Compound, Symmetry, System, Theory, Remark, Result
BeS5Zn4, I-4m2, -, r2SCAN+rVV10, -, formation energy -1.01 eV/atom
Pb2STe, R-3m, "temperature: 600, bands: hse06, doping: 20", "Boltzmann transport at a constant relaxation time (r2SCAN's bands fitted to HSE06's, with spin-orbit coupling)", -, Seebeck coefficient with 10²⁰ electrons per cm³ at 600 K from the bands alone -92 μV/K; conductivity mass with 10²⁰ electrons per cm³ at 600 K 0.16 mₑ; complexity factor with 10²⁰ electrons per cm³ at 600 K 3.3; peak power factor with electrons at 600 K for 10 fs 15.1 μW/(cm K²); peak power factor with electrons at 600 K for 10 fs along the best axis 15.1 μW/(cm K²); ratio of the best axis's peak power factor with electrons at 600 K to the worst axis's at that doping 1.0
Er6Ni2Ga, Immm, -, r2SCAN, -, volume 23.4 Å³/atom
N6Y5Zr, C2/m, -, r2SCAN, -, formation energy -1.98 eV/atom
Ti2VW, Fm-3m, -, r2SCAN, -, magnetic moment 0.74 μB/atom
As4Fe, C2/m, -, HSE06, -, computed band gap 0.68 eV
CuGaS4Zn2, I-42m, -, r2SCAN, without LO-TO splitting, highest zone-center phonon 353 cm-1
(101) tetragonal FLaO surface, -, -, r2SCAN, -, ionization potential 5.79 eV
(112) GaIn2 surface, I4/mcm, -, r2SCAN+rVV10, -, work function 4.00 eV
CuGaTe4Zn2, I-42m, "temperature: 900, carriers: holes, doping: 19", r2SCAN, -, "ratio of the best axis's peak power factor with holes at 900 K by AMSET to the worst axis's at that doping 1.1; peak figure of merit with holes at 900 K for an assumed lattice 1.10; holes' deformation potential 1.9 eV; electronic permittivity, as AMSET was given it 9.4; static permittivity, as AMSET was given it 11.7; polar phonon's effective energy 24 meV"
Se4TaTi, P2/m, -, r2SCAN+D4, -, magnetic moment 0.00 μB/atom
Si11Y8, Imm2, -, r2SCAN, -, shear modulus 67 GPa; Young's modulus 162 GPa
CoNdSi2, Cmcm, -, r2SCAN, -, volume 17.1 Å³/atom
AlMg2Zn3, R-3m, -, r2SCAN, -, computed band gap 0.00 eV
Ag3Li, I4/mmm, -, r2SCAN, -, volume 16.6 Å³/atom
Ag3Hf, Pmmn, -, r2SCAN, -, density 11.63 g/cm³; energy above competing phases 82 meV/atom; cohesive energy 3.72 eV/atom; states at Fermi level 0.51 per eV per atom